Calculated properties

A neutral lithium interstitial in Bi₂CdMgLi₂ (P4̄m2, no. 115) (supercell size: 24 atoms) was studied in HSE06, where its calculated HOMO-LUMO energy gap ΔEHL equals 0.000 eV.
Within OFR2, a neutral Au vacancy in PtAu4 (I4/m) (30-atom cell) is found to have a density of states N(E) averaged over approximately EF ± 0.4 eV of 0.380 states/eV per atom.
Chlorine replacing tellurium (site 1 of 5) in Hg₅CdSeTe₅ (P1, no. 1) (substitution level 1/10) was studied in optB88-vdW, where its calculated HOMO-LUMO energy gap ΔEHL equals 0.000 eV.
P substituting for As (9-fold site) in CaRh6As4 (P-6m2) (1 in 12) was studied in r2SCAN, where its energy of substitution equals -0.71 eV.
Within EV93, a (010)-oriented SbAlTe₃ surface (P2₁/m, no. 11) (6.1 Å thick) is found to have a VBM depth below vacuum of 5.02 eV.
Within r²SCAN+rVV10, a (010)-oriented SrPS₄ surface (P1̄, no. 2) (12.7 Å thick) is found to have a calculated minimum vertical band gap of 2.603 eV.
Within r²SCAN50, a neutral sulfur-on-indium antisite (site 2 of 2) in Ga₂In₂S₃Se (R3m, no. 160) (supercell size: 32 atoms) is found to have a calculated HOMO-LUMO energy gap ΔEHL of 3.383 eV, a net spin magnetic moment per cell of 1 μ_B and a largest atomic spin magnetic moment of 0.417 μ_B.
A neutral Zr vacancy (12-fold site) in Zr4N (Pm-3m) (40-atom cell) was studied in r2SCAN, where its avg. 1NN radial relaxation around the defect (+ outward, − inward) equals 0.028 Å and its largest displacement of a host atom equals 0.043 Å.
Within HSE06, a neutral missing platinum atom (site 3 of 3) in PdPt₅ (P4/mmm, no. 123) (supercell size: 24 atoms, chemical potential limit: Pt-rich) (remark: doubtful: it includes the strain energy of another functional's geometry) is found to have a formation enthalpy of 0.82 eV.
Within PBEsol, a (001) film of NiGaO3 (about 9 Å thick ({0001} on the underlying hexagonal axes)) is found to have a largest atomic spin magnetic moment of 1.356 μ_B.
a (110)-oriented IrVNbTi surface (F4̄3m, no. 216) (13.1 Å thick) was studied in HSE06, where its density of states N(E) averaged over approximately EF ± 0.2 eV equals 0.616 states/eV per atom.
Within HSE12s, a (010)-oriented SnAg₂RaS₄ surface (I222, no. 23) (10.8 Å thick) is found to have a calculated VBM–CBM gap of 2.38 eV.